Calculated properties

monoclinic Zr₂ZnGa₂ [C2/m] / DFT-r2SCAN / nearest neighbours (Zn–Ga) 2.43 Å / nearest neighbours (Zr–Ga) 2.81 Å
HoZnSn2 [P4/nmm] / DFT-r2SCAN / states at Fermi level with spin-orbit coupling 0.39 per eV per atom
K2IrBr4F2 [C2/m] / r2SCAN+rVV10 / distance to the next valence band of its spin 0.10 eV
monoclinic La₂Mo₂Ge₂C [C2/m] / DFT-r2SCAN / reflectance (450 nm) 48 % / reflectance (550 nm) 48 % / reflectance (633 nm) 49 % / reflectance (650 nm) 49 %
monoclinic LiMo₂O₃(PO₄)₂ [P2₁/m] / r2SCAN+U / energy above hull 3 meV/atom / density 3.60 g/cm³
monoclinic K₂LiNpSe₄ [P2/m] / r2SCAN+rVV10 / energy of formation -1.41 eV per atom
orthorhombic ScRuRhGa [Pmmm] / DFT-r2SCAN / colour CIELAB (L*) 74 / colour CIELAB (a*) 1 / colour CIELAB (b*) 2 / colour CIELAB (C*) 2
hexagonal BaCo₂Ga₉ [P6/mmm] / DFT-r2SCAN / electrons per atom (filled shells, Ga 4p) 2.2 / band centre from the Fermi level (filled shells, Ga 4p) -3.90 eV
hexagonal LaCuP [P-6m2] / DFT-r2SCAN / volume 20.1 Å³ per atom
monoclinic Sr₂SiS₈O₂₈ [P2₁/c] / DFT-r2SCAN / electrons per atom (filled shells, Si 3p) 1.0 / band centre from the valence band top (filled shells, Si 3p) -8.64 eV / electrons per atom (filled shells, S 3p) 1.3 / band centre from the valence band top (filled shells, S 3p) -6.63 eV / electrons per atom (filled shells, O 2p) 4.8 / band centre from the valence band top (filled shells, O 2p) -3.33 eV
monoclinic CuRhS₂ [P2₁/m] / DFT-r2SCAN / hole mass (at 5° from c) 1.1 m_e / hole mass (along b) 1.9 m_e / hole mass (at 5° from the normal to the bc plane) 2.8 m_e
tetragonal Ta₂Sn [I4/mmm] / DFT-r2SCAN / calculated band gap with spin-orbit coupling 0.00 eV